First-principles data

ordered In0.5Al0.5Sb in No. 160, (11-20)-oriented surface, 9.0 Å film / PBEsol+D3 / electron affinity: 3.8 eV
In1 Pd1 Pt1 Zr1 in No. 216, neutral Pd-site vacancy, 32-atom cell, from the pure elements / r2SCAN meta-GGA / defect formation energy: 0.9 eV
PdGeBi in C2/m, (100) surface, 8.8 Å film / DFT (PBEsol) / surface energy: 0.6 J m-2
In4NAs2Sb in R3m, neutral H interstitial, 32-atom cell, from the pure elements / DFT (PBEsol) / defect formation energy: -1.5 eV
TiCuSn4 in P4/mcc, (101) surface, 8.4 Å film / DFT (PBEsol) / work function: 4.2 eV
TlHClBr in Cm, (010) surface, 15.0 Å film / HSE06 hybrid DFT (remark: doubtful: it includes the strain energy of another functional's geometry) / surface energy: 0.1 J m-2
As1 Ge1 Sb1 Sr2 in No. 2, Au incorporated on the Ge sublattice, 1 in 6 / r2SCAN meta-GGA / electronic density of states near the Fermi level (within about 0.4 eV): 0.184 states/eV per atom
Al2 Cu1 Li1 Se4 in No. 82 / r2SCAN+D3(BJ) / computed widest DOS gap near the Fermi level E_F: 2.237 eV / computed electronic gap between occupied and empty levels: 2.237 eV
Ge1 Pd2 in No. 157, Mn incorporated on the Ge sublattice (site 1 of 2), 1 in 9 / r2SCAN+rVV10 / energy of substitution: 1.2 eV
Hf1 In1 Sc2 in No. 123, (110)-oriented surface, 4.6 Å film / HSE06 hybrid DFT / electronic density of states near the Fermi level (within about 0.2 eV): 0.722 states/eV per atom
C3 Hf2 Ta2 in No. 160, (11-20)-oriented surface, 8.0 Å film / r2SCAN meta-GGA / electronic density of states near the Fermi level (within about 0.2 eV): 0.572 states/eV per atom
Pt1 Zn3 in No. 221 / optB86b-vdW / electronic density of states near the Fermi level (within about 0.4 eV): 0.295 states/eV per atom
Ni1 Pt4 V5 in No. 123, (101)-oriented surface, 5.3 Å film / DFT (PBEsol) / computed band-gap energy: 0.0 eV
As3 Ba1 Cu3 Sr2 in No. 155 / HSE06 hybrid DFT (remark: doubtful) / computed band-gap energy: 0.2 eV
Fe1 Ir2 Rh1 in No. 119, (100)-oriented surface, 3.8 Å film / optB88-vdW / computed band-gap energy: 0.0 eV
Ag2 Hg1 O4 in No. 88, neutral Ag-site vacancy, 28-atom cell / r2SCAN meta-GGA / total spin magnetic moment of the cell: 3 μB / largest atomic spin magnetic moment: 0.536 μB
Au1 O2 Pd1 in No. 194, neutral antisite Pd on the Au sublattice, 32-atom cell, from the pure elements / r2SCAN meta-GGA / defect formation energy: -0.3 eV
Al4 Cu1 La2 Rh3 in No. 115 / DFT (PBEsol) / electronic density of states near the Fermi level (within about 0.4 eV): 0.731 states/eV per atom
Al1 F9 V2 in No. 164, Mn incorporated on the vanadium sublattice, 1 in 6 / WC / total spin magnetic moment of the cell: 14 μB / largest atomic spin magnetic moment: 4.437 μB
ordered Ta0.25Nb0.75N in No. 25 / r2SCAN meta-GGA / lattice parameter a: 2.966 Å / unit-cell parameter b: 5.595 Å / c: 5.136 Å
Al5 Rh4 Ru1 in No. 123, (101)-oriented surface, 11.7 Å film / DFT (PBEsol) / work function: 4.0 eV
In1 S6 Ti3 in No. 148, (11-20)-oriented surface, 8.7 Å film / HSE06 hybrid DFT (remark: doubtful: it includes the strain energy of another functional's geometry) / surface energy: 0.4 J m-2
CuPdBiSe3 in P212121, (010) surface, 11.9 Å film / optB88-vdW (remark: doubtful: it includes the strain energy of another functional's geometry) / surface energy: 0.6 J m-2
ordered Mg0.125Zn0.875S0.125Se0.875 in No. 8, neutral Mg interstitial, 32-atom cell / HSE06 hybrid DFT / computed widest DOS gap near the Fermi level E_F: 1.353 eV / computed electronic gap between occupied and empty levels: 0.915 eV
RuPt9Pd2 in P4/mmm, Au substituting for Pt (site 1 of 4), 1 in 18 / r2SCAN+D3(BJ)+SOC / energy of substitution: 0.6 eV
Ag1 As4 Cu3 O4 Th4 in No. 121 / r2SCAN meta-GGA / electronic density of states near the Fermi level (within about 0.4 eV): 0.038 states/eV per atom / ΔE_mix vs. P4/nmm ThCuAsO and P4/nmm ThAgAsO: 15.90 meV/atom
La2Pt3Al4Sn in P-4m2 / optPBE-vdW / electronic density of states near the Fermi level (within about 0.4 eV): 0.595 states/eV per atom
Mo3 Nb1 Se4 Te4 in No. 156, I incorporated on the Te sublattice (site 2 of 4), 6.25% I / HSE06 hybrid DFT / electronic density of states near the Fermi level (within about 0.4 eV): 0.179 states/eV per atom
Al6 As5 P1 in No. 8, (010)-oriented surface, 12.0 Å film / DFT-LDA / ionization potential: 5.6 eV
ordered Zr3In0.5Al0.5 in No. 123, Zn incorporated on the In sublattice, 1 in 4 / DFT (PBEsol) / energy of substitution: 0.5 eV
Au4 Pd1 Sc1 in No. 12, (010)-oriented surface, 8.6 Å film / DFT (PBEsol) / electronic density of states near the Fermi level (within about 0.2 eV): 0.506 states/eV per atom
alpha-MoB2 in P6/mmm, Y substituting for Mo, 1 in 8 / DFT-LDA (remark: doubtful: it includes the strain energy of another functional's geometry) / energy of substitution: -1.3 eV